Computed values

SrS4O13 [C2/c] by r2SCAN+rVV10 -> formation energy per atom -1.6 eV per atom
TiIrBi [F-43m] by HSE06 hybrid DFT -> theoretical minimum vertical gap between the valence and conduction bands 1.38 eV